InGaZnO4 (amorphous), O atom (neighbours Ga at 1.81 Å (which has 4 O), In at 2.06 Å (4 O), In at 2.15 Å (6 O); 3.75 Å from the defect) at interstitial H (charge -1; as H on metal; nearest metals In at 1.9 Å, In at 2.2 Å, Ga at 2.6 Å, Ga at 2.6 Å and Zn at 2.8 Å) / LAK on r2SCAN geometries (remark: such values missed their lab check; a learned potential made the glass; usually not the lowest form at this charge) / ¹⁷O C_Q: 3.91 MHz / asymmetry parameter η of the electric field gradient tensor: 0.39
α-cristobalite SiO2(101) with 4.9 F per nm², ligand transfer F* + AlCl(CH3)2 → CH3* + AlFCl(CH3), which hands CH3 to a top Si atom (originally bonded to 3 O and 1 F), 1.63 nm² cell / HSE06-D3(BJ)//r2SCAN+rVV10 (remark: r2SCAN+rVV10 missed its lab check on barriers; a higher saddle may lie on the way) / reaction barrier with respect to the adsorbed reactant: 0.87 eV / E_TS − E_separated reactants: 0.27 eV / reverse activation barrier relative to an intermediate: 1.58 eV / overall energy barrier, desorption included (largest energy rise from any state to any later state): 0.87 eV